Calculated properties

transition-state theory on HSE06-D3(BJ)//r²SCAN+rVV10 with a ωB97M-V cluster correction predicts that the reaction SiHCl3(g) + H* → SiHCl2* + HCl(g) (exchange with a surface group; the two bonds swap partners) at a surface Si atom on H-covered Si(111) (1.15 nm² cell) (remark: not checked against measurements) has a decadic logarithm of the rate of passage over the barrier (s⁻¹ per empty site) starting from gas at 1 Torr and 400 °C of -14.4, a decadic logarithm of the rate of passage over the barrier (s⁻¹ per empty site) starting from gas at 1 Torr and 600 °C of -10.7, a decadic logarithm of the rate of passage over the barrier (s⁻¹ per empty site) starting from gas at 1 Torr and 800 °C of -8.2, a decadic logarithm of the rate of passage over the barrier (s⁻¹ per empty site) starting from gas at 1 Torr and 1000 °C of -6.6, a log10(kf/s⁻¹) at 400 °C starting from the adsorbed pre-reaction complex of -5.7 and a log10(kf/s⁻¹) at 600 °C starting from the adsorbed pre-reaction complex of -1.6. transition-state theory on RPBE//r²SCAN+rVV10 predicts that the reaction O-Hf(C5H5)(NMe2)2* + NH3 → O-Hf(NH2)(NMe2)2* + CpH (co-reactant's ligand exchange; following O-H* + HfCp(NMe2)3 → O-Hf(C5H5)(NMe2)2* + HNMe2; the grafted Hf is bonded to one O of the surface) on α-cristobalite SiO2(101) surface with a single-silanol density of 4.9 nm⁻² (A = 1.63 nm² per surface cell) (remark: r2SCAN+rVV10 missed its lab check on barriers; a barrierless path may exist; a higher saddle may lie on the way; the products lie above the transition state) has a decadic logarithm of the rate per available site in 1/s, from the gas phase over the barrier, at 1 Torr and 100 °C of -10.7, a decadic logarithm of the rate per available site in 1/s, from the gas phase over the barrier, at 1 Torr and 200 °C of -7.9, a decadic logarithm of the rate per available site in 1/s, from the gas phase over the barrier, at 1 Torr and 300 °C of -6.0, a decadic logarithm of the rate per available site in 1/s, from the gas phase over the barrier, at 1 Torr and 400 °C of -4.6, a lg(k/s⁻¹), adsorbed state → TS, at 100 °C of -3.7 and a lg(k/s⁻¹), adsorbed state → TS, at 200 °C of -0.2. transition-state theory on HSE06-D3(BJ)//r²SCAN+rVV10 predicts that the reaction SiH3CH3(g) → SiH2CH3* + H* (dissociative adsorption) at the two atoms of one dimer (bare Si and bare Si) on clean Si(001)-(2×1) surface with one Ge substituted just below the reaction site (A = 2.36 nm² per surface cell) (remark: r2SCAN+rVV10 missed its lab check on barriers) has a decadic logarithm of the rate per available site in 1/s, from the gas phase over the barrier, at 1 Torr and 400 °C of 4.0, a decadic logarithm of the rate per available site in 1/s, from the gas phase over the barrier, at 1 Torr and 600 °C of 3.6, a decadic logarithm of the rate per available site in 1/s, from the gas phase over the barrier, at 1 Torr and 800 °C of 3.3, a decadic logarithm of the rate per available site in 1/s, from the gas phase over the barrier, at 1 Torr and 1000 °C of 3.2, a lg(k/s⁻¹), adsorbed state → TS, at 400 °C of 9.6 and a lg(k/s⁻¹), adsorbed state → TS, at 600 °C of 10.2.